Calculated properties

crystal & symmetry & case & theory & remark & result \\
\hline
HfZrO4 & Pc & F on O's site next to Ta on Hf's site, polar orthorhombic phase, Hf and Zr in alternate (001) planes, charge -2, on the O site with 2 Hf at 2.13 to 2.25 Å and 2 Zr at 2.13 to 2.26 Å, atom: Hf with 6 O at 2.05 to 2.21 Å and 1 F at 2.18 Å, 2.2 Å from the defect & r2SCAN ΔSCF & such values missed their lab check, which had only other elements; the frozen core may make Hf's shifts 10 to 20% too large; less sure, as charge may have moved towards the hole & change in hafnium 4f binding energy from its perfect-crystal value -0.28 eV; ΔEB(Hf 4f) due to final-state effects (vs. the pristine host) -0.15 eV \\
SiO2(101) (α-cristobalite) with a surface hydroxyl density of 4.9 nm⁻² in the form of single silanols & - & etch step (*NH)3SiF + HF(g) + HF(g) → (*NH)2SiF2 + *NH2 + HF(g) (HF breaking the Si-N back bond, with a second HF as the proton's relay; NH in place of three of the site's O neighbours), 1.63 nm² surface cell & RPBE//r2SCAN+rVV10 & r2SCAN+rVV10 missed its lab check on barriers; a higher saddle may lie on the way; the saddle covers only a later part of the step; the saddle covers only part of the step & reverse reaction barrier with the products still adsorbed 0.08 eV \\
H2 adsorbed on Ru(0001) with an F precoverage of 11.8 nm⁻² & - & surface cell area 1.02 nm² & RPBE//rev-vdW-DF2 & the same calculation in rev-vdW-DF2 missed its lab check on clean surfaces; it may split as it lands; it binds differently on the clean surface & adsorption energy relative to that on the clean surface (positive = destabilized) 0.29 eV \\
atomic I adsorbed on Ru/Si-terminated CsCl-type RuSi(110) precovered with 12.3 O per nm² & - & 0.97 nm² cell & optB88-vdW//rev-vdW-DF2 & the same calculation in rev-vdW-DF2 missed its lab check on clean surfaces; the surface itself rearranges; the layer rearranges into a lower form than its reference; the layer has a lower arrangement that the search missed; the search may have missed a lower arrangement of the layer; may include a further rebuilding of the surface & adsorption energy (negative values indicate binding) -2.25 eV; adsorption energy relative to that on the clean surface (positive = destabilized) 0.42 eV \\
amorphous SiO_x (x = 1.5) in a supercell of composition Si44O66 & - & reaction Si-O + HCl → Si-Cl + H-O of one molecule with one Si-O bond, single typical site: bond length 1.63 Å, Si under attack with 4 O neighbors, departing O with 2 Si neighbors and a bond angle of 156° & PBE0-D3(BJ) on r2SCAN+rVV10 geometries & barely checked against measurements; the glass is a bond-switching model; probably about 0.2 eV too low, to judge by coupled cluster on molecules & barrier height ΔE‡ relative to the infinitely separated molecule and glass 1.49 eV; activation energy relative to the molecule's lowest-energy state next to the bond 1.61 eV \\
HfO2(001) (monoclinic, clean surface) & - & N atom (bonded to 2 C and Hf, and to Hf of the surface; one of 2 alike) of intact adsorbed Hf(NMe2)4, 0.95 nm⁻² coverage & HSE06 ΔSCF on r2SCAN+rVV10 geometries & its lab check passed, but had no case like this; the surface is metastable, as it has a lower form; partly dissociated, with a bond stretched by over 18%; includes a rearrangement of the slab & BE(N 1s) relative to E_vac of the surface prior to adsorption (single-line experimental calibration) 403.24 eV \\
hydroxylated anatase TiO2(001), with 4.7 terminal OH per nm² & - & C atom (bonded to 3 H and Al; one of 3 alike) of intact adsorbed AlMe3, coverage 0.78 per nm² & r2SCAN on r2SCAN+rVV10 geometries & the real surface's full reconstruction is left out; at best metastable, as a reacted form is lower & ground-state Bader charge of C -0.62 e; Bader charge on core-ionised C, counting the hole's positive charge -1.35 e; adsorbate's uptake of Bader electrons in response to core ionisation (overstates the charge transfer) 0.08; spread of the C 1s initial-state shifts across like atoms (highest minus lowest) 0.08 eV \\
aluminum nitride & - & B-C pair (B_Al–C_N), charge +2, spin 1/2, about Cs symmetry, nucleus: B with 2 N at 1.50 to 1.51 Å and 1 C at 1.54 Å, part of the defect, 1.54 Å from the atom with the most spin & HSE06 hybrid DFT & in a test radical the isotropic part was over 25% off the all-electron value & principal ¹¹B hyperfine coupling constant of smallest magnitude -18.7 MHz; boron-11 HFC principal value (second largest in magnitude) -23.1 MHz; principal ¹¹B hyperfine coupling constant with the largest absolute value -25.6 MHz; core-polarization contribution to the ¹¹B isotropic hyperfine coupling constant 1.58 MHz \\
Si-terminated C49-TiSi2(021) surface with one Si atom 5.1 Å below it replaced by Sn & - & a<c<b cell choice & RPBE on rescaled rev-vdW-DF2 geometries & the same calculation in rev-vdW-DF2 missed its lab check on pure metals; the real surface would probably be partly covered by its own adatoms & energy change on replacing one silicon atom with tin (source: solid α-tin, sink: solid silicon) 1.36 eV \\
tantalum carbide & Fm-3m, No. 225 & unsupported (111) film with a thickness of 1.93 nm, made, 15 atomic planes, top and bottom surfaces terminated by tantalum & PBEsol + non-self-consistent spin-orbit coupling on rescaled r2SCAN geometries & - & Fermi-level DOS per atom 0.376 states/(eV atom) \\
molybdenum monocarbide & P-6m2, No. 187 & Ir hopping between interstitial positions & RPBE on r2SCAN geometries & not checked against measurements & barrier to migration parallel to the (001) plane 1.03 eV; upper bound on the barrier to 3D long-range migration, Em 3.02 eV; highest saddle-point energy along the Ir diffusion path relative to bulk Ir 10.27 eV; relative energy of the true interstitial configuration, referenced to the most stable configuration with the atom on a host site 0.47 eV; interstitial migration energy Em along a path that never takes a substitutional site 4.36 eV \\
layered hexagonal phase of Al0.75Sc0.25N containing calcium at 2.08% and silicon at 2.08% of the cation sites, constrained to stay flat & - & fully relaxed, single Al34Sc12SiCaN48 SQS & r2SCAN meta-GGA & not checked against measurements & lattice parameter a 3.412 Å; unit-cell parameter c 4.260 Å \\